First-principles data

formula; system; theory; remark; product desorption energy [eV]
amorphous SiO₂ slab with an areal density of 4.1 OH per nm²; etch step (*O)2SiF2 + HF(g) + H2O(g) → (*O)SiF3 + *OH + H2O(g) (HF breaking the Si-O back bond, with H2O as the proton's relay), initial bond lengths at one Si site: Si–F 1.58 and 1.58 Å, Si–O 1.59 and 1.61 Å, cell area 1.45 nm²; ωB97M-V//r2SCAN+rVV10 with a CCSD(T) cluster correction; "not checked against measurements; a better way to the gas may need less; one patch of a glass that a learned potential made; one site of one small amorphous model; the reference surface relaxed to a lower form; the surface is metastable, as it has a lower form"; 0.67